First-principles data

| Formula | Symmetry | Theory | Cell volume per atom [Å^3/atom] |
|---|---|---|---|
| CaSr$_5$Ba$_6$ | Immm, orthorhombic | r2SCAN meta-GGA | 61 |